At the PBE level, tetragonal S5TaV (space group I4mm, No. 107) (under 3 GPa pressure) shows a density of electronic states g(E) within roughly 0.2 eV on either side of the Fermi level of 0.556 states/eV per atom.

According to PBE, monoclinic Mo4Re (space group C2/m, No. 12) ((001)-plane biaxial strain: +0.5%) has a density of electronic states g(E) within roughly 0.2 eV on either side of the Fermi level of 0.827 states/eV per atom.